r2SCAN+rVV10 with HSE06 band edges predicts that N incorporated on the Te sublattice (N_Te) in orthorhombic Zn3HgTe4 (Pmn21, orthorhombic) (site 4b, x/a = 0.24, y/b = 0.66, z/c = 0.36) has an ε(-1/0) − Ev of 0.05 eV and an Ec − ε(-1/0) of 1.59 eV.
r2SCAN+rVV10 with HSE06 band edges predicts that an Al vacancy (V_Al) in monoclinic Al2Cu2Te3Se (C2, monoclinic) (remark: further charges may be stable) has an ε(-3/-2) − Ev of 0.91 eV and an Ec − ε(-3/-2) of 1.14 eV.
r²SCAN predicts that the (0001) surface of TiCr2AlC2 (P63/mmc) (ending in Cr over C and, on the other side, ending in Al over Cr) has a mean specific surface energy of 2.29 J m-2 and a mean surface stress (fxx + fyy)/2 (tension positive) of -0.2 N/m.
r2SCAN with HSE06 band edges gives Co incorporated on the Ga sublattice (Co_Ga) in orthorhombic GaInBa2O5 (Imma, orthorhombic) an unpaired electron number in the q = +1 state of 5, an unpaired electron number in the q = 0 state of 4 and an unpaired electron number in the q = -1 state of 3.
r2SCAN+rVV10 with HSE06 band edges gives Sb on the Al site (Sb_Al) in monoclinic Al2InSb3 (Cc, monoclinic) (4a site at x = 0.0, y = 0.42, z = 1.0, growth conditions giving the lowest defect formation energy) a formation energy at the VBM for charge state -4 of 8.50 eV.
r2SCAN with HSE06 band edges predicts that F incorporated on the O sublattice (F_O) in monoclinic TaLaBa2O6 (C2/m, monoclinic) (4i Wyckoff site with reduced coordinates (0.27, 0, 0.2)) (remark: further charges may be stable) has a zero-phonon line for hole capture in charge state 0 of 4.84 eV, a relaxation energy for hole capture in charge state 0 of 0.78 eV, a mean phonon energy Eph for capture of a hole by the 0 charge state of 80 meV, a lower limit on the Huang–Rhys factor for hole capture by a center of charge 0 of 9.7, a classical hole capture barrier (q = 0) of 5.29 eV and an emission peak energy for radiative hole capture in charge state 0 of 4.06 eV.
HSE06 predicts that monoclinic SnAg3P7(010) (P21/m, monoclinic) (top layer AgSnP, then Ag, from the bulk band edges) has an E_vac − E_CBM of 3.62 eV.
HSE06 gives the vacancy-Zr pair (V_La–Zr_La) in hexagonal lanthanum oxide (P-3m1, trigonal) (remark: the host may rearrange around Zr_La–v_La(-4); Zr_La–v_La(-4) may not be converged) an association energy ((Zr_La-V_La)^{-4} from Zr_La^{-1} + V_La^{-3}, positive means attraction) of 0.04 eV.